First-principles data

OH⁻ attack, with N(CH3)4⁺ present, on the B-O bond of the BSG cluster BF2-OSi(OH)3 in water, extra explicit H2O: 3, etchant: 1 mol/L, preassociated, mechanism: associative, path: alternative to lowest found / ωB97M-V/C-PCM//B3LYP-D4 (remark: this method missed its lab check; rough, as a constrained structure stands in for a saddle) / Gibbs free energy of activation ΔG‡ at 25 °C for the greatest climb from the reactants or any previously reached minimum 103.0 kJ/mol
the aqueous cleavage of the Si-O bond of SiF3-OSi(OH)F2 (a cluster model of SiO2) by HF2⁻, 3 further explicit waters, etchant at 1 mol/L, associative path / PBE0-D3(BJ)/SMD//B3LYP-D4 (remark: this method missed its lab check) / activation free energy at 25 °C (largest rise from the reactants or any earlier minimum, on or off the pathway) 30.1 kJ/mol / log₁₀(k_TST/s⁻¹) per bond (25 °C, [etchant] = 1 M) 7.5
Sn-O scission by H3PO4(aq) in Sn(CH3)2(OH)-OSn(OH)2CH3 (Sn-oxo resist cluster model), microsolvated by 3 extra waters, 1 mol/L etchant, metal binds the entering ligand first / PBE0-D3(BJ)/SMD//B3LYP-D4 (remark: this method missed its lab check; rough, as its top isn't a saddle; the metal has fewer neighbors than in many solids, so may react far more easily than its film; the metal may hold too few waters; ωB97M-V's barriers on metals are below measured ones; forms with a further bridge, which can be much lower, were left out) / Gibbs free energy of activation ΔG‡ at 25 °C for the greatest climb from the reactants or any previously reached minimum 30.8 kJ/mol / log₁₀(k_TST/s⁻¹) per bond (25 °C, [etchant] = 1 M) 7.4
aqueous cleavage of the Si-P bond of Si(OH)3-PH2 (a cluster model of phosphorus-doped silicon) by HF, explicit solvation by 3 further H2O, 1 mol dm⁻³ etchant, by an associative mechanism / LC-ωPBE-D3(BJ)/SMD//B3LYP-D4 (remark: this method missed its lab check) / Gibbs free energy of activation ΔG‡ at 25 °C for the greatest climb from the reactants or any previously reached minimum 61.1 kJ/mol / log₁₀(k_TST/s⁻¹) per bond (25 °C, [etchant] = 1 M) 2.1
the aqueous oxidation of the Si-H bond of SiH(NH2)2-H (a cluster model of hydrogen-rich nitride or polysilazane) by peracetic acid, 3 further explicit waters, etchant at 1 mol/L, multistep oxidation / ωB97M-V/SMD//B3LYP-D4 (remark: this method missed its lab check; probably overstates the barrier, as another protonated group would leave first) / Gibbs free energy of activation ΔG‡ at 25 °C for the greatest climb from the reactants or any previously reached minimum 59.2 kJ/mol / log₁₀(k_TST/s⁻¹) per bond (25 °C, [etchant] = 1 M) 2.4 / Eyring log(k2/M⁻¹ s⁻¹) per bond at 25 °C and infinite dilution 6.2
water-induced rupture of the Ge–Ge bond in the model germanium cluster GeH2(OH)-GeH3 with the aid of NH3 in aqueous medium, 3 extra explicit H2O, [etchant] = 1 M, direct, adduct-free alternative to the lowest pathway found / ωB97M-V/C-PCM//B3LYP-D4 (remark: this method missed its lab check; ωB97M-V's barriers for Ge and SiGe are far above those from measured etch rates) / Gibbs free energy of activation ΔG‡ at 25 °C for the greatest climb from the reactants or any previously reached minimum 114.6 kJ/mol
Si-Ge bond-breaking step in wet etching of SiGe (modeled by the Si(GeH3)(OH)2-GeH3 cluster) by liquid water, 1 additional explicit water molecule(s), neat water, direct mechanism without adduct / ωB97M-V/C-PCM//B3LYP-D4 (remark: this method missed its lab check; ωB97M-V's barriers for Ge and SiGe are far above those from measured etch rates) / Gibbs free energy of activation ΔG‡ at 25 °C for the greatest climb from the reactants or any previously reached minimum 93.7 kJ/mol / log10 of the pseudo-first-order Eyring rate constant per bond in s⁻¹ at 25 °C in pure water -3.6
wet-etch step in which aqueous F⁻ breaks the Si-Ge bond of the SiGe cluster model Si(OH)F2-GeH3, explicit solvation by 3 further H2O, 1 mol dm⁻³ etchant, by an associative mechanism / ωB97M-V/SMD//B3LYP-D4 (remark: this method missed its lab check; ωB97M-V's barriers for Ge and SiGe are far above those from measured etch rates) / Gibbs free energy of activation ΔG‡ at 25 °C for the greatest climb from the reactants or any previously reached minimum 50.5 kJ/mol / log₁₀(k_TST/s⁻¹) per bond (25 °C, [etchant] = 1 M) 3.9 / Eyring log(k2/M⁻¹ s⁻¹) per bond at 25 °C and infinite dilution 5.9
aqueous cleavage of the Si-O bond of SiF3-OAl(OH)3⁻ (a cluster model of a silicate of Al) by water, model with 3 extra explicit waters, reacting associatively in pure water / ωB97M-V/SMD//B3LYP-D4 (remark: this method missed its lab check; the metal has fewer neighbors than in many solids, so may react far more easily than its film; the metal may hold too few waters; forms with a further bridge, which can be much lower, were left out) / Gibbs free energy of activation ΔG‡ at 25 °C for the greatest climb from the reactants or any previously reached minimum 48.0 kJ/mol / log10 of the pseudo-first-order Eyring rate constant per bond in s⁻¹ at 25 °C in pure water 4.4
H3O⁺-assisted hydrolysis of Si(OH)2F–OSi(OH)3 (a cluster mimicking SiO2) at the Si–O bond in water, explicit solvation by 2 further H2O, 1 mol dm⁻³ etchant, by an associative mechanism / ωB97M-V/C-PCM//B3LYP-D4 (remark: this method missed its lab check; probably too high, as the hydronium must stay beside the bond) / Gibbs free energy of activation ΔG‡ at 25 °C for the greatest climb from the reactants or any previously reached minimum 88.2 kJ/mol / log₁₀(k_TST/s⁻¹) per bond (25 °C, [etchant] = 1 M) -2.7
H3PO4/H3O⁺ etching step on Si(OH)2-O in the Si(OH)2O(SiH2O)3 ring model of SiO2, cleaving its Si-O bond in water, 3 more waters included explicitly, 1 mol dm⁻³ etchant with its components already associated, proceeds associatively / r²SCAN-D4/SMD//B3LYP-D4 (remark: this method missed its lab check) / Gibbs free energy of activation ΔG‡ at 25 °C for the greatest climb from the reactants or any previously reached minimum 67.1 kJ/mol / log₁₀(k_TST/s⁻¹) per bond (25 °C, [preassociated etchant] = 1 M) 1.0
aqueous reaction Si(NHSiH3)(NH2)2-NH2 + F⁻ + NH4⁺ (Si–N cleavage, silicon nitride cluster model), 3 more waters included explicitly, 1 mol dm⁻³ etchant with its components already associated, proceeds associatively / ωB97M-V/SMD//B3LYP-D4 (remark: this method missed its lab check; ωB97M-V's Si-N barriers are far below those from measured etch rates) / Gibbs free energy of activation ΔG‡ at 25 °C for the greatest climb from the reactants or any previously reached minimum 36.1 kJ/mol / log₁₀(k_TST/s⁻¹) per bond (25 °C, [preassociated etchant] = 1 M) 6.5
Si-O bond breaking by HF(aq) in SiO2 modeled as a Si(OH)2F-OSi(OH)3 cluster, explicit solvation by 4 further H2O, 1 mol dm⁻³ etchant, by an associative mechanism / ωB97M-V/SMD//B3LYP-D4 (remark: this method missed its lab check) / Gibbs free energy of activation ΔG‡ at 25 °C for the greatest climb from the reactants or any previously reached minimum 38.4 kJ/mol / log₁₀(k_TST/s⁻¹) per bond (25 °C, [etchant] = 1 M) 6.1 / Eyring log(k2/M⁻¹ s⁻¹) per bond at 25 °C and infinite dilution 6.1
aqueous Sc-O scission with the HF/H3O⁺ pair as the etchant (Sc(OH)F(H2O)-OSc(OH)2(H2O) cluster for Sc2O3), +3 explicit H2O, 1 M etchant in already associated form, alternative to the lowest route found, entering ligand binds the metal first / LC-ωPBE-D3(BJ)/SMD//B3LYP-D4 (remark: this method missed its lab check; the metal has fewer neighbors than in many solids, so may react far more easily than its film; the metal may hold too few waters; ωB97M-V's barriers on metals are below measured ones; forms with a further bridge, which can be much lower, were left out) / Gibbs free energy of activation ΔG‡ at 25 °C for the greatest climb from the reactants or any previously reached minimum 51.0 kJ/mol
the aqueous cleavage of the Ge-O bond of Ge(OH)3-OGe(OH)3 (a cluster model of GeO2) by water, 2 further explicit waters, in pure water, an alternative to the lowest path found, associative path / r²SCAN-D4/SMD//B3LYP-D4 (remark: this method missed its lab check) / Gibbs free energy of activation ΔG‡ at 25 °C for the greatest climb from the reactants or any previously reached minimum 44.4 kJ/mol
Si-O bond breaking by H2F3⁻ (aqueous, SiO_xN_y cluster model Si(NH2)3-OSiH3), 3 additional explicit water molecules, 1 M etchant, associative pathway, not the lowest path found / r²SCAN-D4/SMD//B3LYP-D4 (remark: this method missed its lab check) / Gibbs free energy of activation ΔG‡ at 25 °C for the greatest climb from the reactants or any previously reached minimum 84.7 kJ/mol